Computed values

With WC, we obtain for CoTe (cobalt monotelluride) [P6₃/mmc, #194] a density of states within about 0.2 eV of the Fermi level of 0.819 states/eV per atom and a mean Fermi velocity of 3.448 10⁵ m/s.
With PET-OMat-S (machine-learned potential), we obtain for GeSi2N4 [Pm] an energy of formation of -0.79 eV/atom.
With DFT-PBEsol, we obtain for AlMn₃Pt₄ [Im-3m, #229] (remark: not the ground state) a lowest optical phonon at the zone centre (negative if imaginary) of 38.88 cm⁻¹.
With DFT-PBEsol, we obtain for Ta2VC3 [Immm] (+2.4% biaxial strain in the (100) plane) a longest distance from C to its first shell of neighbours of 2.235 Å and a strain normal to the (100) plane of -1.360 %.